Simulation summary

Al3Cu4PtNi2 (space group P3m1) (at p = 8 GPa) was studied in DFT-r2SCAN, where its electronic density of states near the Fermi level (within about 0.2 eV) equals 0.360 states/eV per atom.
Within SCAN+rVV10, Ga4MgLa (space group P6/mmm) (remark: doubtful) is found to have an electronic density of states near the Fermi level (within about 0.2 eV) of 0.370 states/eV per atom.
Zr4TaN4 (space group I4/m) was studied in BEEF-vdW, where its electronic density of states near the Fermi level (within about 0.2 eV) equals 0.323 states/eV per atom.
Within DFT-HSE06, NiAs-type IrSn (space group P63/mmc) (+1.5% biaxial strain in the (11-20) plane) is found to have an electronic density of states near the Fermi level (within about 0.2 eV) of 0.289 states/eV per atom, an average electron speed at the Fermi level of 10.23 10⁵ m/s, an energy relative to the unstrained structure of 5.236 meV/atom and an average of the two in-plane principal stresses (tension taken as positive) of 2.957 GPa.
Sc4GeAsTe2 (space group P2/m) was studied in DFT-r2SCAN, where its electronic density of states near the Fermi level (within about 0.2 eV) equals 0.326 states/eV per atom, its polycrystalline shear modulus in the Voigt-Reuss-Hill approximation equals 49.97 GPa, its E_Hill equals 122.8 GPa, its Poisson's ratio from the Hill-averaged bulk and shear moduli equals 0.229, its longitudinal sound velocity vl (polycrystalline) equals 5.216 km/s and its transverse elastic wave velocity in the polycrystal equals 3.092 km/s.
Pt3PdGeSi3 (space group R3m) was studied in DFT-r2SCAN, where its electronic density of states near the Fermi level (within about 0.2 eV) equals 0.174 states/eV per atom.
A 2D form of ReWSe4 was studied in DFT-PBEsol, where its electronic density of states near the Fermi level (within about 0.2 eV) equals 0.372 states/eV per atom.
Within AM05, InCu2AgAu2 (space group P-6m2) is found to have an electronic density of states near the Fermi level (within about 0.2 eV) of 0.300 states/eV per atom.
SnY2C (space group P63/mmc) was studied in r²SCAN+rVV10, where its electronic density of states near the Fermi level (within about 0.2 eV) equals 0.303 states/eV per atom.
Within WC, AgZr4Hf (space group P4/mmm) is found to have an electronic density of states near the Fermi level (within about 0.2 eV) of 1.067 states/eV per atom.
Within SG4, ordered Ta0.25Nb0.75B (space group Pm-3m) (uniaxially strained by -1.6% along [110]) is found to have an electronic density of states near the Fermi level (within about 0.2 eV) of 0.216 states/eV per atom, an energy relative to the unstrained structure of 3.716 meV/atom and a longitudinal stress in uniaxial tension (+) or compression (−) of -6.025 GPa.
Ta5AgIn4 (space group P4/mmm) (at 8 GPa) was studied in LAK, where its electronic density of states near the Fermi level (within about 0.2 eV) equals 0.485 states/eV per atom.
Within DFT-PBEsol, SnCuPtSc (space group F-43m) is found to have an electronic density of states near the Fermi level (within about 0.2 eV) of 0.359 states/eV per atom, an average electron speed at the Fermi level of 5.136 10⁵ m/s, a polycrystalline shear modulus in the Voigt-Reuss-Hill approximation of 28.20 GPa, an E_Hill of 79.27 GPa, a second-order elastic constant C11 of 147.2 GPa and a second-order elastic constant C12 of 135.8 GPa.
Ga3ZnFe4 (space group R-3m) (uniaxially strained by -0.8% along [1-100]) was studied in HISS (remark: doubtful: the run may have ended in a false, metastable or unconverged electronic or spin state), where its electronic density of states near the Fermi level (within about 0.2 eV) equals 0.234 states/eV per atom, its degree of spin polarisation around EF equals -38.59 % and its maximum local spin moment equals 2.937 Bohr magnetons.
CrV7 (space group I4/mmm) was studied in HSE12s, where its electronic density of states near the Fermi level (within about 0.2 eV) equals 1.230 states/eV per atom.
Within rev-vdW-DF2, TaMoS4 (space group P-6m2) (-1.5% strain along [0001], no Poisson relaxation) is found to have an electronic density of states near the Fermi level (within about 0.2 eV) of 0.411 states/eV per atom.
Within DFT-r2SCAN, Pt3TiSiGe (space group P-6m2) is found to have an electronic density of states near the Fermi level (within about 0.2 eV) of 0.432 states/eV per atom, a degree of spin polarisation around EF of 21.86 % and a maximum local spin moment of 0.527 Bohr magnetons.
ReV (space group P21/m) was studied in SOGGA, where its electronic density of states near the Fermi level (within about 0.2 eV) equals 0.574 states/eV per atom, its average electron speed at the Fermi level equals 5.368 10⁵ m/s and its ΔE relative to Imma equals 54.19 meV/atom.
Within optB88-vdW, InPd3Mg4 (space group P4/mmm) (uniaxially strained by -1.2% along [001]) is found to have an electronic density of states near the Fermi level (within about 0.2 eV) of 0.326 states/eV per atom.
Within PBEsol+SOC, SrFe2Se6 (space group P-31m) (remark: doubtful: the cell's symmetry or starting geometry may have kept it from a lower structure) is found to have an electronic density of states near the Fermi level (within about 0.2 eV) of 0.772 states/eV per atom, a maximum local spin moment of 0.837 Bohr magnetons and a largest magnitude of the atomic orbital moment μL of 0.060 Bohr magnetons.
NbHf4N4 (space group I4/m) was studied in rev-vdW-DF2, where its electronic density of states near the Fermi level (within about 0.2 eV) equals 0.338 states/eV per atom.
Within optB88-vdW, In4Pt3IrSr2 (space group P-4m2) (at p = 3 GPa) is found to have an electronic density of states near the Fermi level (within about 0.2 eV) of 0.482 states/eV per atom.
Ni4Au3Si (space group P4/mmm) (at p = 9 GPa) was studied in DFT-r2SCAN, where its electronic density of states near the Fermi level (within about 0.2 eV) equals 0.798 states/eV per atom.
Zn2CuBa (space group Cmcm) (biaxially strained by +3% in the (100) plane) was studied in DFT-PBEsol (remark: doubtful: the average over energy may be far from the value at the Fermi level itself, and can even change the other way), where its electronic density of states near the Fermi level (within about 0.2 eV) equals 0.451 states/eV per atom.
ZrP (space group P63/mmc) was studied in LDA+U, where its electronic density of states near the Fermi level (within about 0.2 eV) equals 0.569 states/eV per atom and its average electron speed at the Fermi level equals 4.380 10⁵ m/s.
W2NbTa3C3 (space group P3m1) was studied in DFT (LDA), where its electronic density of states near the Fermi level (within about 0.2 eV) equals 0.361 states/eV per atom.
Within DFT (LDA), delafossite CoPdO2 (under +1.2% shear between [1-100] and [0001]) is found to have an electronic density of states near the Fermi level (within about 0.2 eV) of 0.211 states/eV per atom and an average electron speed at the Fermi level of 4.187 10⁵ m/s.
Within r²SCAN+SOC, Co2TaMg (space group Fm-3m) (at the lattice parameters of MgZrCo2) is found to have an electronic density of states near the Fermi level (within about 0.2 eV) of 0.390 states/eV per atom, a maximum local spin moment of 0.936 Bohr magnetons and a largest magnitude of the atomic orbital moment μL of 0.035 Bohr magnetons.
CuPdCa2P2 (space group P-6m2) ((0001)-plane biaxial strain: +2%, cell clamped out of plane) was studied in DFT-PBEsol, where its electronic density of states near the Fermi level (within about 0.2 eV) equals 0.293 states/eV per atom, its energy relative to the unstrained structure equals 12.01 meV/atom and its average of the two in-plane principal stresses (tension taken as positive) equals 5.004 GPa.
Within optB88-vdW, SnCd3SeTe3 (space group R3m) (at the lattice parameters of Mg3SnSeTe3) is found to have an electronic density of states near the Fermi level (within about 0.2 eV) of 0.201 states/eV per atom.
Pt2TiS2Se4 (space group P-3m1) (biaxially strained by +1% in the (0001) plane) was studied in vdW-DF-cx, where its electronic density of states near the Fermi level (within about 0.2 eV) equals 0.333 states/eV per atom, its energy relative to the unstrained structure equals 1.715 meV/atom and its average of the two in-plane principal stresses (tension taken as positive) equals 1.410 GPa.
Nb2W5 (space group R-3m) (-2% biaxial strain in the (11-20) plane) was studied in DFT-r2SCAN, where its electronic density of states near the Fermi level (within about 0.2 eV) equals 0.391 states/eV per atom, its energy relative to the unstrained structure equals 19.76 meV/atom and its average of the two in-plane principal stresses (tension taken as positive) equals -9.680 GPa.